formula  space group  case  theory  remark  result
diamond cubic silicon  Fd-3m, cubic  fluorine–oxygen complex (F_{i}–O_{i}), total spin moment of 1 μB in the 0 charge state and 0 μB in the -1 charge state, with a metastable structure in the 0 charge state  HSE  one charge is never the lowest (negative U); such values missed their lab check  effective phonon energy ħΩ in charge state 0, along the 0/-1 configuration coordinate 26 meV; Franck–Condon shift dFC in charge state -1, from the geometry of charge state 0 0.47 eV; mean number of phonons emitted (Huang–Rhys factor) on relaxing in charge state -1 from the charge 0 geometry 13; effective phonon energy ħΩ in charge state -1, along the 0/-1 configuration coordinate 37 meV; emission FWHM at 0 K for electron capture in charge state 0 0.26 eV
wurtzite gallium(III) nitride  P6_3mc, hexagonal  cadmium–iron complex (Cd_{Ga}–Fe_{Ga}), charge -1, spin 5/2, about Cs symmetry, nucleus: Fe with 4 N at 1.90 to 1.99 Å, part of the defect and with the most spin  DD-PBE0 on HSE06 geometries  -  ∫(ρ↑ − ρ↓) dV over the atom's Voronoi cell 4.046 electrons
the reaction NH* + O* → OH* + N* on Si-terminated HfSi(210) (axes b < c < a)  -  -  optB88-vdW//rev-vdW-DF2  not checked against measurements  reaction energy with each species adsorbed separately 1.07 eV
α-cristobalite SiO2(101) surface with 4.9 single silanol groups per nm²  -  band of the O-H stretch of OH bonded to Si (one mode per cell) at the reacting site before the step O-MoOCl3* + H2O → O-MoOCl2(OH)* + HCl (earlier: MoOCl4 binds at O-H and loses Cl as HCl), cell area 1.6 nm²  r2SCAN+rVV10  -  ⟨d⟩ of the stretching bonds 0.962 angstrom; interatomic force constant along the bond axis, from the Cartesian Hessian 49.7 eV/Å²